According to PET-OMAD-S (machine-learned potential), ordered ZnSe0.5Te0.5 (P-4m2) has a bulk modulus of 55 GPa.

At the LDA level, ZrGeSi2O8 (C2) shows a calculated minimum vertical band gap of 4.530 eV.

According to GFN1-xTB (tight binding), In2Ga5P7 (R3m) (+3% [1-100] uniaxial strain) has an energy relative to the unstrained structure of 5.975 meV atom⁻¹ and a uniaxial tensile stress (negative in compression) of 2.770 GPa.

According to PBE, cubic Laves phase YAl2 has a vL (polycrystal) of 6.407 km/s, a transverse sound velocity vt of the polycrystalline aggregate of 3.920 km/s and a ΘD (elastic) of 471.9 K. In experiments on YAl2 (Fd-3m), the Debye temperature is 289 K (MgCu2 type, from Bloch-Grüneisen fit to resistivity, Bloch-Grüneisen resistivity fit).

According to rev-vdW-DF2, MgZn6O7 (R3m) (remark: doubtful: it includes the strain energy of another functional's geometry) has a ΔEf of -1.76 eV per atom.

At the LDA level, Al2InN3 (P-3m1) shows an atomic volume of 9.5 Å^3/atom.

At the r²SCAN+D3(BJ)-ATM level, Cu2In2SeS3 (C2) shows an atomic volume of 21.7 Å^3/atom.

According to HSE06@PBE, Al2Se3 (R3) has a calculated bandgap energy of 2.14 eV. Experiment gives Al2Se3 (wurtzite, P63mc) a band gap of 3.1 eV (298 K).